Calculated properties

Ta7Co (Pm-3, cubic) by N12-SX -> density of states within about 0.2 eV of the Fermi level 0.556 states/eV per atom
InSe2 (P-3m1, trigonal) by HSE06 -> volume 23.9 Å³/atom